Simulation summary

[r2SCAN meta-GGA] amorphous gallium-zinc oxide (2:1 Ga:Zn), O atom (bonded to 3 Ga; 3.29 Å from the defect) at an O vacancy (charge +2; the missing O was bonded to 2 Ga and 1 Zn; nearest metals Ga at 1.9 Å, Ga at 2.1 Å, Zn at 2.5 Å, Ga at 3.4 Å and Ga at 3.5 Å) (remark: not checked against measurements; a learned potential made the glass; without the cell's charged background, about 0.2 eV higher per unit of positive charge; with the core hole its sign may differ): initial-state contribution to the O 1s binding energy shift from the average over O atoms in the defect-free film = 0.45 eV, initial-state O 1s core-level shift (CLS) from the same atom's binding energy in the pristine structure = 0.09 eV
[GGA-PBEsol] cobalt metal in Fm-3m, freestanding 4 nm thick membrane with (111) surface orientation, made, 20-atomic-layer film with current flowing along [10-1] at 300 K (remark: not checked against measurements; a lower magnetic state may have been missed): Sharvin conductance per unit width = 67.3 G₀/nm, ballistic conductance per unit cross-sectional area = 1.31 ×10¹⁵ S/m², ballistic conductance per unit area relative to bulk = 0.785, electrical conductivity normalized to the bulk value for the same constant relaxation time = 0.778, majority-spin ballistic conductance fraction G_maj/(G_maj + G_min) = 39 %
[scalar-relativistic Hartree-Fock] isolated neutral Hf–Hg atom pair, lowest state found, E(AB) − E(A) − E(B) (remark: not checked against measurements): interaction energy ΔE_int at 0.45 Å = 7618.4 eV, interaction energy ΔE_int at 0.5 Å = 5356.1 eV, interaction energy ΔE_int at 0.6 Å = 2717.2 eV, interaction energy ΔE_int at 0.7 Å = 1495.4 eV, interaction energy ΔE_int at 0.8 Å = 861.5 eV, interaction energy ΔE_int at 0.9 Å = 513.7 eV
[r²SCAN ΔSCF on r²SCAN+rVV10 geometries] α-cristobalite SiO2(101) with 4.9 single silanols per nm², N atom (in C8H24N4O3Ta; bonded to 2 C and Ta; accepting an H bond from O; N-C 1.43 to 1.47 Å, N-Ta 2.17 Å; one of 3 alike) of the adsorbed product of the step O-Ta(NMe2)4* + O3 → O-Ta(NMe2)3(NMeCH2-OOOH)* (earlier: Ta(NMe2)5 binds at O-H and loses NMe2 as HNMe2), coverage 0.61 per nm² (remark: not checked against measurements; the product may have lower forms): N 1s core-level shift vs. N bonded to 2 C and Ta in gas-phase Ta(NMe2)5, averaged over 5 such atoms = 0.56 eV, ΔEIS(N 1s) relative to N bonded to 2 C and Ta in gaseous Ta(NMe2)5, averaged over 5 such atoms = 1.11 eV, final-state (screening) part of the N 1s shift relative to N bonded to 2 C and Ta in gaseous Ta(NMe2)5, a mean over 5 such atoms = -0.55 eV
[HSE06//r²SCAN+rVV10] one ruthenium atom adsorbed on a 1T-phase PtSe2 monolayer (remark: the same calculation in r2SCAN+rVV10 missed its lab check on barriers; may depend on the cell and k-mesh): Ed (hopping, easiest direction) = 0.756 eV
[r²SCAN+rVV10] β-Si3N4(0001) with surface group densities of 6.0 nm⁻² for NH2 and 6.0 nm⁻² for NH, etch step (*N)SiF3 + H2S(g) → *NH + SiF3(SH)(g) (H2S breaking the last Si-N back bond; once the site has reacted with 2 HF; the site also has a dative bond), periodic slab with a lateral area of 1.50 nm² (remark: not checked against measurements; the reference surface relaxed to a lower form): pre-reaction adsorption energy (negative = favorable) = -0.37 eV
[r²SCAN+rVV10] rearranged form of bare monoclinic ZrO2(001), after replacing 5.6 O per nm² by 2 F each, removal of one surface atom as ZrF4(g), 1.07 nm² cell (remark: not checked against measurements; an upper bound): removal energy at the easiest site found, with any ligands taken from the surface = 4.68 eV
[r²SCAN+rVV10//rev-vdW-DF2] conversion of adsorbed Ru(CH3CH(CH2)CH3)Cl(CO)3 to adsorbed Ru(CH3C(CH2)CH3)Cl(CO)3 and an adsorbed H atom on Al/Ru-terminated RuAl(110) (remark: this method puts whole depositions too far uphill; a ligand is bound by another atom than usual; the slab's lower magnetic state isn't used): reaction energy relative to isolated adsorbed species, without coadsorbate interactions = -0.65 eV
[r²SCAN+rVV10] three-coordinated Si bonded to one Ge, one O and one Si near the interface of HfO2/SiO2 on Si0.75Ge0.25(001) biaxially strained to Si, 0.6 Å into the Si0.75Ge0.25 from interface 1, the upper (001) face of Si0.75Ge0.25 against SiO2, total charge 0, reaction: Si• + H2O → Si-OH + H (remark: one path at one site in one model; the released atom ends up bonded, not free; an end point may not be fully relaxed; the path dips below its start; not checked against measurements): EIS − E(DB⁰) − E(H2O, gas) = -0.33 eV
[HSE06 hybrid DFT] monoclinic HfO2 in P21/c, Sc on Hf's site next to Sc on Hf's site, charge -1, spin 1/2, about C1 symmetry, nucleus: Sc with 7 O at 2.06 to 2.33 Å, part of the defect, 2.17 Å from the atom with the most spin (remark: transition-metal guests' couplings missed their lab check; this charge is never the stable one): ⁴⁵Sc principal hyperfine coupling constant (smallest in magnitude) = -12.8 MHz, principal ⁴⁵Sc hyperfine coupling constant (second largest in magnitude) = -13.1 MHz, principal ⁴⁵Sc hyperfine coupling constant (largest in magnitude) = -13.7 MHz, ⁴⁵Sc hyperfine A_iso (core-polarization term) = 1.35 MHz
[r²SCAN on HSE06 geometries] diamond cubic elemental silicon, V_Si-Bi_Si pair, charge +1, spin 1, about Cs symmetry, nucleus: Bi with 3 Si at 2.74 to 2.77 Å, part of the defect, 3.31 Å from the atom with the most spin (remark: the ground state is unsure; the isotropic part lacks core polarization): Fermi contact hyperfine coupling of ²⁰⁹Bi = 3110 MHz, b for ²⁰⁹Bi (A∥ = a + 2b) = 26.7 MHz
[ωB97M-V/SMD//B3LYP-D4] the aqueous cleavage of the Si-N bond of Si(NH2)2(OH)-NH2 (a cluster model of silicon nitride) by F⁻ with NH4⁺, 3 further explicit waters, etchant at 1 mol/L, its parts already together, associative path (remark: this method missed its lab check): Gibbs energy change ΔG for forming the prereaction complex from the separated reactants at 25 °C = 11.7 kJ/mol, free energy of the Si–F bond-forming transition state TS1 relative to the isolated reactants at 25 °C = 30.2 kJ/mol, free energy of the adduct intermediate relative to the isolated reactants at 25 °C = -20.8 kJ/mol, Gibbs energy at 25 °C of the second transition state, where the silicon–nitrogen bond breaks, referenced to infinitely separated reactants = -0.6 kJ/mol, Gibbs free energy of the product complex relative to the separated reactants at 25 °C = -59.9 kJ/mol
[LAK on r²SCAN geometries] amorphous indium-gallium oxide (2:1 In:Ga), In atom (bonded to 5 O at 2.03 to 2.28 Å), no defects, quench #4 (remark: such values missed their lab check, which had only other elements; a learned potential made the glass): C_Q(¹¹⁵In) = -202 MHz
[r²SCAN+rVV10 on rescaled rev-vdW-DF2 geometries] H diffusion in Rh toward the stepped (211) surface, 11 H* per cell, areal density 15.5 nm⁻², weakest-binding H emerging from its minimum-energy site ≤ 2.15 Å deep to its minimum-energy surface site, other H* staying adsorbed (remark: not checked against measurements; the slab may have a lower magnetic state): overall energy barrier without zero-point correction = 0.13 eV
[RPBE + transition-state theory with a kT/h prefactor] C dangling bond (three Si back bonds) near the interface of SiO2 with the polar faces of 4H-SiC, 0.8 Å into the 4H-SiC from interface 2, the C face, (000-1), of 4H-SiC against SiO2, total charge 0, reaction: C-H + NH3 → C-NH2 + H2 (remark: one path at one site in one model; not checked against measurements): log10 of the ZPE-corrected forward rate constant in s⁻¹ at 125 °C = -45.0, log10 of the ZPE-corrected forward rate constant in s⁻¹ at 400 °C = -21.1, log10 kr (s⁻¹, ZPE-corrected, T = 125 °C) = -28.0, log10 kr (s⁻¹, ZPE-corrected, T = 400 °C) = -11.0
[rev-vdW-DF2] bare Mo(110), band of the C-H stretch of CH3 bonded to two Mo and Pt (the 2nd highest in wavenumber of 3 such; one mode per cell) at the reacting site after the step Pt(MeCp)Me3 → Pt(MeCp)Me2* + Me*, 1.1 nm² cell (remark: other bonds also changed, which the equation doesn't show; the product may have lower forms): d_avg of the bonds involved in the stretching mode = 1.114 angstrom
[HSE06 (partly with r²SCAN force constants) + T-matrix and Boltzmann transport] 3C-SiC in F-43m, interstitial Ni, charge +1, 1 unpaired electron, no free-carrier scattering, 1e20 defects/cm³ (remark: the same calculation in r2SCAN missed its lab check on dopants that give free carriers; the defect's scattering is probably a little low; leaves out scattering by the defect's spin or reorientation; may not be converged in the phonon mesh): suppression of the phonon thermal conductivity at room temperature = 60 %, thermal resistivity increment ΔW (300 K) = 2.8 m K/kW
[HSE06 on r²SCAN+rVV10 geometries] polar orthorhombic (Pca21) HfO2 with Y on 12.5% of the cation sites and compensating vacancies on 3.12% of the O sites, with the dopants filling adjacent cation planes in turn, normal to the polar phase's c axis, stress-free, Hf28Y4O62 cell, lowest unconstrained path found for polarization reversal in 32 formula units (remark: not checked against measurements; a more distorted form of the stress-free polar phase is lower): ferroelectric switching energy barrier = 18.2 meV per formula unit
[r²SCAN+rVV10] free-standing (001) slab of antipolar orthorhombic (Pbca) HfO2 with 6 cation layers, orientation given for a 10.0 × 5.2 × 5.0 Å bulk cell, uncapped, gadolinium doping in the second cation plane, 2 Gd in place of Hf with 1 oxygen vacancy per 52 Å² cell (remark: not checked against measurements; includes a move of the O vacancy to the surface): average bond-vector distortion on doping, cation layer 1 counted from the dopant side = 0.66 angstrom, average bond-vector distortion on doping, cation layer 2 counted from the dopant side = 0.55 angstrom, average bond-vector distortion on doping, cation layer 3 counted from the dopant side = 0.22 angstrom, average bond-vector distortion on doping, cation layer 4 counted from the dopant side = 0.04 angstrom, average bond-vector distortion on doping, cation layer 5 counted from the dopant side = 0.03 angstrom, average bond-vector distortion on doping, cation layer 6 counted from the dopant side = 0.02 angstrom
[LAK on r²SCAN+rVV10 geometries] 2H-WSe2 (P63/mmc) with Te on 1% of the Se sites (3.2×10²⁰ cm⁻³), bulk layered crystal, periodic array of neutral dopants, at the undoped r2SCAN+rVV10 lattice, no spin-orbit coupling (remark: not checked against measurements): folding-corrected conduction band slope dE/dk relative to the undoped band's, at the energy one electron per dopant would fill up to = 1.01, spectral weight of the unfolded conduction band at the level corresponding to one electron per dopant = 99 %, fraction of conduction-band weight on tellurium at the level one electron per dopant would fill to = 0.6 %, projection of the pristine host conduction band onto the atom the dopant replaces, at the Fermi energy assuming one electron per dopant = 0.4 %
[rev-vdW-DF2] the reaction HCOOH* → COOH* + H* on Ru(0001) precovered with 4.9 C2H5 per nm², 1.02 nm² cell (remark: this method missed its lab check on clean surfaces' barriers; the layer has a lower arrangement that the search missed; the search may have missed a lower arrangement of the layer; the barrier may be far too high, as the top wasn't joined to the reactant; no saddle, as the path falls straight to the products): top of the proposed energy profile, referenced to the adsorbed reactant = 0.27 eV, proposed-path peak energy vs. separately adsorbed products = 1.02 eV
[PBEsol on HSE06 geometries] wurtzite aluminium nitride in P6_3mc, V_N-B_Al pair, charge +2, spin 1/2, about Cs symmetry, nucleus: Al with 4 N at 1.88 to 1.98 Å, 3.09 Å from the atom with the most spin: ²⁷Al quadrupolar coupling constant = 4.35 MHz, Voronoi atomic spin population ρ = 0.007 electrons
[B2GP-PLYP-D3(BJ)//ωB97X-D3(BJ)] the gas-phase ion-pair formation e⁻ + TaCl4(NiPr2) → TaCl4⁻ + NiPr2⁺ (rearranged) + e⁻ (remark: not checked against measurements; a ground state's spin is unsure): minimum energy thermochemically required for the reaction at 0 K = 6.42 eV
[r²SCAN with semicore states] amorphous Ga-Zn oxide (Ga:Zn = 1:1), Ga atom (bonded to 4 O at 1.81 to 1.90 Å) (the 2nd highest in coupling of 3 such), defect-free, quenched sample 3 (remark: such values missed their lab check; a learned potential made the glass; the sign means little, as η is near 1): ⁷¹Ga QCC (C_Q) = 16.8 MHz
[rev-vdW-DF2] reaction Pt(Cp)* + H* → Pt* + CpH* on Pt(111) (remark: the saddle is only one stage's, and another may be higher; DFT didn't follow the whole path): breaking Pt-C bond distance at the TS = 2.14 angstrom, d(C–H) at the transition state for the incipient bond = 1.80 angstrom, magnitude of the TS imaginary frequency with the slab atoms held fixed = 125 cm^-1, Q_ads^TS (Bader, net) = 0.22 e, ZPE correction to Ea,fwd = -0.02 eV
[r²SCAN ΔSCF] wurtzite gallium mononitride, V_Ga-In_Ga pair, charge -3, atom: Ga with 4 N at 1.84 to 1.99 Å, 3.1 Å from the defect (remark: such values missed their lab check, which had only other elements): ΔBE(Ga 2p) vs. defect-free bulk = -1.47 eV, initial-state Ga 2p binding-energy shift with respect to the pristine crystal = -1.44 eV, screening contribution to the Ga 2p binding-energy shift with respect to the pristine crystal = -0.03 eV
[r2SCAN meta-GGA] monoclinic gallium sesquioxide, O_i-Hf_Ga pair, charge +1, at a 6-fold site of Ga and a 3-fold site of O, C1 symmetry, atom: the defect's O, with 1 O, 1 Ga and 1 Hf as neighbours: Einstein frequency along the stiffest axis (all other atoms fixed) = 563 cm^-1, Einstein wavenumber along the intermediate principal axis (all other atoms fixed) = 471 cm^-1, single-atom vibrational frequency in the softest direction with all other atoms frozen = 315 cm^-1
[r²SCAN with HSE06 band edges] ordered In0.25Al0.75P in P-43m, Cu_Al center, atomically ordered alloy, growth limit most favourable to defect formation, copper and aluminum chemical potentials of -0.08 and -1.28 eV, respectively, measured from the elements (remark: not checked against measurements): formation energy at the VBM for charge state 0 = 1.85 eV, formation energy at the VBM for charge state -2 = 4.01 eV
[HSE06-D3(BJ)//r²SCAN+rVV10] HfF4(100), ligand transfer F* + BBr3 → Br* + BFBr2, which hands Br to a top Hf atom (originally bonded to 6 F), 1.52 nm² cell (remark: not checked against measurements): relative energy of the most stable bound configuration found, referenced to the separated reactants = -1.14 eV, ΔEr from the lowest-energy bound state found to the separated products = 0.66 eV
[HISS] interfacial As dangling bond backed by three Ga, with F added, in HfO2/GaAs(110), 1.1 Å into the GaAs from interface 2, lower (110) face of GaAs against HfO2 (remark: one site in one model; the site was built around H, so may be tight; a lower structure may be missing; the passivant doesn't stay bonded at the defect; the defect moves or rebonds away from this site; its depth differs with its charge; not checked against measurements): ΔE(passivation) with F2 molecules as the source or sink of atoms, for εF at midgap in GaAs (negative values exothermic) = -4.51 eV, reaction energy for defect + HF → passivated defect + 1/2 H2 (negative if exothermic), Fermi level at midgap of GaAs = -1.47 eV
[HSE06 on r²SCAN+rVV10 geometries] MgO/BeO superlattice (rock salt, (111) orientation), fully relaxed P21/m cell, repeat of 4 + 2 cation layers (remark: not checked against measurements): calculated energy band gap = 6.92 eV
[PBEsol on HSE06 geometries] theta-aluminum(III) oxide, Hf_Al-Ga_Al pair, charge 0, spin 1/2, on the Al site with 4 O at a mean 1.77 Å and the Al site with 6 O at a mean 1.93 Å, about C1 symmetry, nucleus: Al with 6 O at 1.80 to 2.01 Å, 4.42 Å from the atom with the most spin (remark: this charge is never the stable one): ²⁷Al quadrupolar coupling constant = -6.71 MHz, Voronoi atomic spin population ρ = 0.009 electrons